Task: estimate the transition-state theory on ωB97M-V//r2SCAN+rVV10 result for (cyclopentadienyl)tris(dimethylamido)hafnium adsorbed on a full inhibitor layer of 1,2,4-triazole (bound by triazole + NH2* → C2H2N3* + NH3; 3.4 per nm²) on a-Si3N4 with 4.3 NH2/nm² and 4.3 NH/nm² (supercell area 1.16 nm², p_gas = 10 Pa) (remark: not checked against measurements; one patch of a glass that a learned potential made; the slab has a lower form; with estimated vibrations).
Answer: log10 θeq of the intact molecule at 250 °C, neglecting reactions -8.0

Q: What does transition-state theory on r2SCAN+rVV10 give for GaCl3 adsorbed on a full inhibitor layer of aniline (bound by aniline → C6H6N* + ½ H2; 2.6 per nm²), less one molecule per cell, on clean (110) facet of Mo (supercell area 1.54 nm², p_gas = 10 Pa) (remark: not checked against measurements; with estimated vibrations)?
A: The log10 θeq of the intact molecule at 250 °C, neglecting reactions is 0.0.

Task: estimate the transition-state theory on optB88-vdW//r2SCAN+rVV10 result for tetrakis(dimethylamido)hafnium adsorbed on a full inhibitor layer of trimethoxy(propyl)silane (bound by Si(nPr)(OMe)3 → SiC6H15O3* + ½ H2; 1.8 per nm²), less one molecule per cell, on clean (111) facet of Pt (supercell area 1.67 nm², p_gas = 10 Pa) (remark: not checked against measurements; with estimated vibrations).
Answer: log10 θeq of the intact molecule at 250 °C, neglecting reactions 0.0

Task: estimate the transition-state theory on optB88-vdW//r2SCAN+rVV10 result for bis(cyclopentadienyl)dihydridomolybdenum adsorbed on a full inhibitor layer of aniline (bound by aniline → C6H6N* + ½ H2; 2.0 per nm²) on clean (110) facet of W (supercell area 1.48 nm², p_gas = 10 Pa) (remark: not checked against measurements; with estimated vibrations).
Answer: log10 θeq of the intact molecule at 250 °C, neglecting reactions -0.8

Task: estimate the transition-state theory on r2SCAN+rVV10 result for MoCl5 adsorbed on a full inhibitor layer of butyl(dimethylamino)dimethylsilane (bound by SiMe2(nBu)(NMe2) + H* → SiC6H15* + C2H7N; 2.1 per nm²), less one molecule per cell, on amorphous SiO2 with 4.1 OH per nm² (1.45 nm² cell, gas at 10 Pa) (remark: not checked against measurements; one patch of a glass that a learned potential made; the slab has a lower form; with estimated vibrations).
Answer: log10 θeq of the intact molecule at 400 °C, neglecting reactions -8.5

Task: estimate the transition-state theory on optB88-vdW//r2SCAN+rVV10 result for bis(cyclopentadienyl)dihydridomolybdenum adsorbed on clean (0001) facet of Ru (supercell area 1.01 nm², p_gas = 10 Pa) (remark: not checked against measurements; crowded by its periodic images; the adsorbed molecule has a nearly broken bond).
Answer: log10 θeq of the intact molecule at 250 °C, neglecting reactions 0.0

Task: estimate the transition-state theory on HSE06-D3(BJ)//r2SCAN+rVV10 result for tetrakis(dimethylamido)hafnium adsorbed on a full inhibitor layer of trimethoxy(propyl)silane (bound by Si(nPr)(OMe)3 + H* → SiC5H13O2* + CH4O; 2.5 per nm²), less one molecule per cell, on a-HfO2 with an OH site density of 6.7 sites/nm² (supercell area 1.19 nm², p_gas = 10 Pa) (remark: not checked against measurements; one patch of a glass that a learned potential made; with estimated vibrations).
Answer: log10 θeq of the intact molecule at 250 °C, neglecting reactions -6.3

Task: estimate the transition-state theory on HSE06-D3(BJ)//r2SCAN+rVV10 result for (dimethylamino)trimethylsilane adsorbed on Cu2O(100) with 5.6 bridging OH per nm² (a model of copper's native oxide) (1.43 nm² cell, gas at 10 Pa) (remark: not checked against measurements).
Answer: log10 θeq of the intact molecule at 250 °C, neglecting reactions -4.1

Q: What does transition-state theory on optB88-vdW//r2SCAN+rVV10 give for pyridine adsorbed on TiN(111) terminated by a full O overlayer where the next N plane would sit, with one H per three O (supercell area 0.93 nm², p_gas = 10 Pa) (remark: not checked against measurements)?
A: The log10 θeq of the intact molecule at 250 °C, neglecting reactions is -4.1.

Task: estimate the transition-state theory on optB88-vdW//r2SCAN+rVV10 result for tricarbonyl(trimethylenemethane)ruthenium adsorbed on a full inhibitor layer of acetic acid (bound by AcOH + OH* → C2H3O2* + H2O; 5.7 per nm²) on native cobalt oxide, modelled as wurtzite CoO(0001) with 5.7 bridging OH/nm² (supercell area 1.40 nm², p_gas = 10 Pa) (remark: not checked against measurements; this method nearly closes the oxide's gap; with estimated vibrations).
Answer: log10 θeq of the intact molecule at 250 °C, neglecting reactions -9.1

Task: estimate the transition-state theory on rev-vdW-DF2//r2SCAN+rVV10 result for MoCl5 adsorbed on a full inhibitor layer of methanesulfonic acid (bound by MeSO3H + OH* → CH3SO3* + H2O; 3.6 per nm²) on amorphous Al2O3 with 7.2 OH per nm² (1.11 nm² cell, gas at 10 Pa) (remark: not checked against measurements; one patch of a glass that a learned potential made; the slab has a lower form; with estimated vibrations).
Answer: log10 θeq of the intact molecule at 400 °C, neglecting reactions -9.7

Task: estimate the transition-state theory on rev-vdW-DF2//r2SCAN+rVV10 result for dicarbonyl(cyclopentadienyl)(ethyl)ruthenium adsorbed on AlN(0001), with NH2 on three in four of the top Al atoms and NH3 on the rest (1.00 nm² cell, gas at 10 Pa) (remark: not checked against measurements; the polar slab has an unscreened field).
Answer: log10 θeq of the intact molecule at 250 °C, neglecting reactions -9.5

Q: What does transition-state theory on r2SCAN+rVV10 give for bis(ethylcyclopentadienyl)ruthenium adsorbed on a full inhibitor layer of butylphosphonic acid (bound by BuPO3H2 → PC4H10O3* + ½ H2; 5.4 per nm²) on clean (111) facet of Cu (supercell area 1.48 nm², p_gas = 10 Pa) (remark: not checked against measurements; with estimated vibrations)?
A: The log10 θeq of the intact molecule at 250 °C, neglecting reactions is -9.4.

Q: What does transition-state theory on r2SCAN+rVV10 give for HfCl4 adsorbed on a full inhibitor layer of (dimethylamino)trimethylsilane (bound by SiMe3(NMe2) + H* → SiC3H9* + C2H7N; 2.5 per nm²) on disordered RuO2 adlayer on Ru(0001) with surface OH coverage of 3.8 per nm² (model of native RuOx on Ru) (supercell area 1.57 nm², p_gas = 10 Pa) (remark: not checked against measurements; one patch of a glass that a learned potential made; with estimated vibrations)?
A: The log10 θeq of the intact molecule at 250 °C, neglecting reactions is -9.2.

Q: What does transition-state theory on rev-vdW-DF2//r2SCAN+rVV10 give for H2O adsorbed on a full inhibitor layer of bis(dimethylamino)dimethylsilane (bound by SiMe2(NMe2)2 + H* → SiC4H12N* + C2H7N; 2.0 per nm²) on amorphous TiO2 with 4.1 OH per nm² (1.46 nm² cell, gas at 10 Pa) (remark: r2SCAN+rVV10 missed its lab check on layers' densities and losses; one patch of a glass that a learned potential made)?
A: The log10 θeq of the intact molecule at 250 °C, neglecting reactions is -7.1.